Calculations on a (010)-oriented surface of Ca2Ga2O5 (space group Ima2) with RPBE (remark: on (010), N next to Ga, H to O) yield a ΔE‡(NH3* dissociation, RPBE) of 0.30 eV, a transition-state energy ETS for dissociative adsorption of NH3 with the RPBE functional of -0.608 eV and a final-state energy EFS for NH3 dissociation (adjacent fragments, RPBE) of -0.84 eV.
Calculations on a (101)-oriented surface of TiCoSi (space group Pnma) with RPBE (remark: on (101), N next to Ti, H to Co and Ti) yield a ΔE‡(NH3* dissociation, RPBE) of 0.63 eV and a transition-state energy ETS for dissociative adsorption of NH3 with the RPBE functional of -0.283 eV.